Simulation summary

## cubic SnPdCe (F-43m)
GGA-PBEsol results
G_VRH: 34.83 GPa
Hill-averaged Young's modulus: 93.09 GPa
single-crystal elastic constant C11: 158.8 GPa
single-crystal elastic constant C12: 62.81 GPa
single-crystal elastic constant C44: 28.06 GPa

## wurtzite-stannite AZTS
GGA-PBEsol results
G_VRH: 18.86 GPa
Hill-averaged Young's modulus: 51.57 GPa
Poisson's ratio (Voigt–Reuss–Hill average): 0.367
aggregate compressional wave velocity VP: 4.268 km/s
polycrystalline transverse sound velocity: 1.956 km/s

## tetragonal VNbO4 (I41md)
PET-OMat-S (machine-learned potential) results
G_VRH: 76.34 GPa
Hill-averaged Young's modulus: 202.4 GPa
single-crystal elastic constant C11: 405.0 GPa
single-crystal elastic constant C12: 28.49 GPa
single-crystal elastic constant C13: 133.8 GPa
single-crystal elastic constant C33: 346.1 GPa

## monoclinic AgLi4F5 (C2/m)
GGA-PBEsol results
G_VRH: 15.74 GPa
Hill-averaged Young's modulus: 43.21 GPa

## rhombohedral NbTaLiRbO6 (R3m)
MACE-MPA-0 (machine-learned potential) results
G_VRH: 36.77 GPa
Hill-averaged Young's modulus: 99.30 GPa
Poisson's ratio (Voigt–Reuss–Hill average): 0.350
aggregate compressional wave velocity VP: 5.293 km/s
polycrystalline transverse sound velocity: 2.542 km/s
Debye temperature derived from elastic moduli: 357.5 K

## monoclinic ZnHgMg2Te4 (Cm)
PET-OMat-S (machine-learned potential) results
G_VRH: 14.00 GPa
Hill-averaged Young's modulus: 37.10 GPa

## monoclinic VWO4 (P21/c)
PET-OMat-S (machine-learned potential) results
G_VRH: 94.88 GPa
Hill-averaged Young's modulus: 246.7 GPa

## hexagonal Cu10LaNa (P6/mmm)
PET-OMat-S (machine-learned potential) results
G_VRH: 36.74 GPa
Hill-averaged Young's modulus: 97.26 GPa
single-crystal elastic constant C11: 128.1 GPa
single-crystal elastic constant C12: 63.05 GPa
single-crystal elastic constant C13: 72.05 GPa
single-crystal elastic constant C33: 166.4 GPa

## hexagonal dicesium sulfide (P63/mmc)
PBE+D3 results
G_VRH: 8.57 GPa
Hill-averaged Young's modulus: 22.02 GPa
single-crystal elastic constant C11: 33.23 GPa
single-crystal elastic constant C12: 22.01 GPa
single-crystal elastic constant C13: 7.50 GPa

## PbSrSn2O6 (P4/mmm)
MACE-MPA-0 (machine-learned potential) results
G_VRH: 81.79 GPa
Hill-averaged Young's modulus: 205.5 GPa
single-crystal elastic constant C11: 260.8 GPa
single-crystal elastic constant C12: 80.32 GPa
single-crystal elastic constant C13: 80.13 GPa
single-crystal elastic constant C33: 262.9 GPa

## tetragonal HfAl2BaO6 (P4/mmm)
MACE-MPA-0 (machine-learned potential) results
G_VRH: 89.83 GPa
Hill-averaged Young's modulus: 231.0 GPa
single-crystal elastic constant C11: 274.1 GPa
single-crystal elastic constant C12: 174.1 GPa
single-crystal elastic constant C13: 106.7 GPa
single-crystal elastic constant C33: 298.6 GPa

## hexagonal gallium monoarsenide (P63/mmc)
MACE-MPA-0 (machine-learned potential) results
G_VRH: 24.06 GPa
Hill-averaged Young's modulus: 64.84 GPa
energy relative to zinc blende: 322.8 meV atom⁻¹
measured: GaAs (F-43m): Young's modulus 116 GPa; GaAs (phase not stated): shear modulus 46.6 GPa (isotropic average)